DFT results

* ferroelectric Pca2_1 Hf0.5Zr0.5O2(001) film sandwiched between W(110) electrodes under short-circuit conditions, 8 cation planes thick, ordered alloy, bcc W strained to fit the film, abrupt single-domain model, polarization counted from cubic fluorite, with 1/2 O added for each outermost cation at its top interface, at the top electrode: TASK on r²SCAN+rVV10 geometries (remark: the same calculation in r2SCAN+rVV10 missed its lab check; includes any change in the interface's bonding) change in the electron barrier on polarization switching (pointing away from the electrode minus toward it) 0.34 eV
* ferroelectric Pca2_1 Hf0.5Zr0.5O2(111) film sandwiched between Ru(0001) electrodes under short-circuit conditions, 6 cation planes thick, ordered alloy, at +2% biaxial strain, hcp Ru strained to fit the film, abrupt single-domain model, polarization counted from cubic fluorite: RPBE on r²SCAN+rVV10 geometries (remark: the same calculation in r2SCAN+rVV10 missed its lab check; includes any change in the interface's bonding) change in the electron barrier on polarization switching (pointing away from the electrode minus toward it) -0.17 eV
* polar Pca2_1 Hf0.5Zr0.5O2(001) slab between the Ti faces of two TiN(111) electrodes shorted together, 8 cation planes thick, ordered alloy, rock-salt TiN strained to fit the film, abrupt single-domain model, polarization counted from cubic fluorite, with 1/2 O removed for each outermost cation at its top interface, at the bottom electrode: PBEsol on r²SCAN+rVV10 geometries (remark: the same calculation in r2SCAN+rVV10 missed its lab check; includes any change in the interface's bonding) change in the electron barrier on polarization switching (pointing away from the electrode minus toward it) 0.27 eV
* ferroelectric Pca2_1 Hf0.5Zr0.5O2(001) film sandwiched between Mo(111) electrodes under short-circuit conditions, 8 cation layers, ordered cation arrangement, mismatch taken up by straining the bcc Mo, abrupt interfaces, no domain walls, P = 0 taken at cubic fluorite: TASK on r²SCAN+rVV10 geometries (remark: the same calculation in r2SCAN+rVV10 missed its lab check; the electrode is strained by up to 6.3%; an electrode reconstructed; includes any change in the interface's bonding) change in the electron barrier on polarization switching (pointing away from the electrode minus toward it) -0.91 eV